Calculated properties

SnO2 (P42/mnm) with Mn on 4.17% of the Sn sites (1.1×10²¹ cm⁻³), periodic array of neutral dopants, at the undoped r2SCAN lattice, no spin-orbit coupling | TASK on r2SCAN geometries (remark: not checked against measurements) | theoretical mean energy of the majority-spin Mn d level in the gap (above the valence band edge) 1.93 eV | theoretical bottom of the majority-spin Mn d level in the gap (above the valence band edge) 1.88 eV | theoretical top of the majority-spin Mn d level in the gap (above the valence band edge) 1.98 eV | filling of the majority-spin Mn d level in the gap 0.0 % | share on Mn of the majority-spin Mn d level in the gap 54 %
2H-WSe₂ (P63/mmc) substitutionally doped with manganese to 6.7×10²⁰ cm⁻³ (4.17% of the tungsten sites), bulk layered material, dopants in the neutral charge state, periodically repeated, pristine-host r2SCAN+rVV10 cell, C2v (mm2) point symmetry at the dopant site, without SOC | TASK on r2SCAN+rVV10 geometries (remark: not checked against measurements; another form is close in energy, and other methods may prefer it; the valence band edge is ill-defined) | theoretical mean energy of the majority-spin Mn d level in the gap (above the valence band edge) 0.70 eV | theoretical bottom of the majority-spin Mn d level in the gap (above the valence band edge) 0.64 eV | theoretical top of the majority-spin Mn d level in the gap (above the valence band edge) 0.77 eV | filling of the majority-spin Mn d level in the gap 0.0 % | share on Mn of the majority-spin Mn d level in the gap 36 %